[HSE06] FePd₃Au intermetallic (C2/c, no. 15): calculated band gap = 0.00 eV
[HSE06] ZrInSn (Cmcm), (001) surface, 6.2 Å film: calculated band gap = 0.00 eV
[HSE06] hafnium palladium silicide Hf₂PdSi₂ (Immm, no. 71): calculated band gap = 0.00 eV
[PBEsol+DMFT] (110)-oriented LuFeNO surface (P4/mmm, no. 123), 9.2 Å slab: calculated band gap = 1.74 eV
[PBEsol+D3(BJ)] AgCuAl2Te4 (I-42m), (100) surface, 15.2 Å film: calculated band gap = 0.52 eV
[HSE06] La₂Pd₆Al intermetallic (P3̄m1, no. 164), (101̄0) facet, 14.9 Å slab: calculated band gap = 0.00 eV
[r²SCAN+SOC] Pd2AgSb (Fm-3m), (110) surface, 6.8 Å film: calculated band gap = 0.00 eV
[HSE06] Ba₂ZnSn intermetallic (P2₁/m, no. 11), (010) facet, 9.6 Å slab: calculated band gap = 0.31 eV
[HISS] (112̄0)-oriented BaCdOS surface (P6₃mc, no. 186), 8.3 Å slab: calculated band gap = 3.68 eV
[HSE06] cadmium zinc telluride Cd₂ZnTe₃ (C2, no. 5), (100) facet, 6.7 Å slab: calculated band gap = 2.36 eV
[HSE06] rubidium aluminum sulfide RbAlS₂ (Ama2, no. 40), (110) facet, 5.2 Å slab: calculated band gap = 3.66 eV
[HSE06] BaCrS3 (P63/mmc), (10-10) surface, 22.8 Å film: calculated band gap = 0.00 eV
[HISS] lanthanum oxide LaO, (110) thin film, ~10 Å thick, outermost La replaced by Lu: calculated band gap = 0.00 eV
[HSE12] Cd₃S₂Se (Fdd2, no. 43): calculated band gap = 2.16 eV
[revTPSS] thallium aluminum molybdenum oxide TlAlMo₂O₈ (P3̄m1, no. 164): calculated band gap = 4.09 eV
[mBEEF] Sc₅GeS₄, (110) thin film, around 12 Å thick, {210} surface in the parent cubic setting: calculated band gap = 0.00 eV
[HSE06] In₄Al₄AsP₅Sb₂ (P1, no. 1): calculated band gap = 0.97 eV
[PBEsol] Li₂CuSn₂ intermetallic, (001) thin film, ~10 Å thick, outermost Li replaced by Zn: calculated band gap = 0.00 eV
[HLE16] (010)-oriented Y₄N₂Te₃ surface (C2/m, no. 12), 6.1 Å slab: calculated band gap = 0.79 eV
[HSE06] (001)-oriented ScSeS surface (C2/m, no. 12), 5.0 Å slab: calculated band gap = 2.18 eV
[LDA] NbVO4 (Pmc21): calculated band gap = 0.00 eV
[HSE06] tantalum vanadium carbide TaV₅C₄ (C2/m, no. 12): calculated band gap = 0.00 eV
[HISS] MnFe2Ni2 (R-3m): calculated band gap = 0.00 eV
[r²SCAN-L] CrPt intermetallic (P4/mmm, no. 123): calculated band gap = 0.00 eV